| crystal | symmetry | system | theory | remark | result |
|---|---|---|---|---|---|
| InAuNi₂Sb | P3m1, No. 156 | bismuth substituting for antimony, 1 in 6 | HSE06 | - | density of states within about 0.4 eV of the Fermi level 0.320 states/eV per atom |
| Pd₁₆ScZr | C2/m, No. 12 | - | r2SCAN | - | volume 15.3 Å³ per atom |
| (010) Al₃Zn surface | C2/m, No. 12 | 8.4 Å film | WC | - | density of states within about 0.2 eV of the Fermi level 0.419 states/eV per atom |
| Al₃Ni₂CoRu₂ | R3m, No. 160 | - | HSE06 | - | density of states within about 0.4 eV of the Fermi level 0.327 states/eV per atom; spin polarisation near the Fermi level -21.89 %; largest spin moment on one atom 2.304 μB |
| HfSn3O8 | Cm | neutral O interstitial, 36-atom cell | N12-SX | - | calculated widest gap near the Fermi level 4.252 eV; calculated gap between filled and empty levels 4.252 eV |
| CrCu₂S₄ | - | neutral copper on the sulfur site in a sheet, 28-atom cell | PBEsol | doubtful | work function 4.86 eV |
| NiRb₂F₄ | I4/mmm, No. 139 | neutral rubidium vacancy, 28-atom cell | r2SCAN | doubtful | net spin moment of the cell 0.096 μB; largest spin moment on one atom 1.878 μB |
| ZrLaGe | I4/mmm, No. 139 | gallium substituting for germanium, 1 in 10 | PBEsol | - | density of states within about 0.4 eV of the Fermi level 1.206 states/eV per atom |
| MgAgInSe3 | Cm | - | LDA | doubtful: the gap is so narrow that the bands may be crossed or inverted | calculated band gap 0.05 eV |
| (101̄0) CoFe₄ surface | P3̄m1, No. 164 | 6.3 Å film | PBEsol | doubtful | magnetic moment 0.70 μB per atom |
| YFBr₂ | - | tellurium substituting for bromine in a sheet, 1 in 18 | HSE06 | - | ionization energy 7.13 eV |
| CsYSnCl6 | P312 | Se substituting for Cl, 2.78% Se | PBEsol | - | net spin moment of the cell 1 μB; largest spin moment on one atom 0.232 μB |
| ordered In₀.₅Ga₀.₅As₀.₂₅Sb₀.₇₅ | P3m1, No. 156 | silicon substituting for arsenic, 1 in 4 | HSE06 | - | calculated gap between filled and empty levels 0.000 eV |
| BiAuSr₂ | - | (110) thin film, about 8 Å thick, with Sb for the outermost Bi | r2SCAN | - | calculated band gap 0.21 eV |
| GaMg₃ | P6̄m2, No. 187 | - | PBEsol | - | density of states within about 0.2 eV of the Fermi level 0.365 states/eV per atom |
| ordered W₀.₂₅Mo₀.₇₅S₀.₂₅Se₁.₇₅ | P3m1, No. 156 | neutral selenium vacancy (site 2 of 7), 36-atom cell, from the pure elements | rVV10 | - | formation energy 2.78 eV |
| TiTaB3 | Cmcm | (001) surface, 10.7 Å film | HSE03 | - | calculated band gap 0.00 eV |
| TiSi₃C₄ | Amm2, No. 38 | neutral silicon vacancy (site 1 of 2), 64-atom cell | LDA | - | net spin moment of the cell 0.011 μB; largest spin moment on one atom 0.148 μB |
| (112̄0) AlIrBaO₆ surface | P312, No. 149 | 10.1 Å film | HSE06 | - | electron affinity 5.62 eV |
| Pt₂SnTaSe₈ | Pm, No. 6 | atomically thin sheet, 1 layer | optPBE-vdW | - | cleavage energy 0.32 J/m² |
| wolframite-type GaTaO4 | P2/c | Ir substituting for Ta, 1 in 4 | SOGGA | - | net spin moment of the cell 2 μB; largest spin moment on one atom 1.025 μB |
| titanium trialuminide (TiAl₃) | C2/m, No. 12 | zirconium substituting for titanium, 1 in 9 | MS-B86bl | doubtful: it includes the strain energy of another functional's geometry | substitution energy 0.18 eV |
| Ti4SnTe8 | F-43m | - | SevenNet-l3i5 (machine-learned potential) | - | longitudinal speed of sound in a polycrystal 2.471 km/s; transverse speed of sound in a polycrystal 1.280 km/s; elastic Debye temperature 138.2 K |
| η-Mn3N2 | I4/mmm | (101) surface, 5.4 Å film | r2SCAN | not the ground state; doubtful: the cell's symmetry or starting geometry may have kept it from a lower structure | mean distance to the nearest neighbour 1.869 Å; distance between the film's outermost nuclei 4.404 Å; shortest distance between two atoms 1.779 Å |